First-principles data

otherwise H-covered Si(001)-2×1, band of the symmetric Si-H stretch of SiH3 bonded to Si (one mode per cell) at the reacting site after the step Si2H6(g) → SiH3* + SiH3* (at neighbouring atoms of two dimers in one row (bare Si and bare Ge)), 2.4 nm² cell; PBEsol (remark: the product may have lower forms); harmonic frequency 2128 cm^-1
low-cristobalite SiO2(101) (single-silanol coverage: 4.9 nm⁻²), band of the Mo-O stretch of O bonded to Mo and Si (mixed with the Si-O stretch of O bonded to Mo and Si; one mode per cell) at the reacting site after the step O-MoCl4* + H2O + H2O → O-MoCl3(OH)* + HCl + H2O (earlier: MoCl5 binds at O-H and loses Cl as HCl), 1.6 nm² cell; r²SCAN+rVV10 (remark: such values missed their lab check in r2SCAN+rVV10; the product may have lower forms); harmonic frequency 965 cm^-1; harmonic wavenumber after deuteration (H → D) 965 cm^-1